bare Cu(111), surface Cu atom (bonded to 9 Cu, and to N of the adsorbate; 0.3 Å above the adsorbate-free surface's top heavy atom; one of 3 alike) beside intact adsorbed HfCp(NMe2)3, coverage 0.67 per nm²
functional: RPBE ΔSCF on r²SCAN+rVV10 geometries
remark: its lab check passed, but had no case like this
Cu 2p3/2 binding energy (referenced to the Fermi level, calibrated to one measured line): 932.58 eV
Cu 2p3/2 core-level shift with respect to the substrate line: -0.23 eV

bare, unpassivated (111) Cu₂O, surface Cu atom (bonded to O, and to Cl of the adsorbate; 0.6 Å below the adsorbate-free surface's top heavy atom) beside reacted HCl (split into Cl (on Cu) and H (on O)), 0.81 nm⁻² coverage
functional: HSE06 ΔSCF on r²SCAN+rVV10 geometries
remark: its lab check passed, but had no case like this; another termination may be more stable; the surface is metastable, as it has a lower form; includes a rearrangement of the slab; its calibration, in a metal, may not carry over; other products may be lower; less sure for a transition metal in a compound
Cu 2p3/2 binding energy (referenced to the vacuum level of the adsorbate-free surface, calibrated to one measured line): 937.66 eV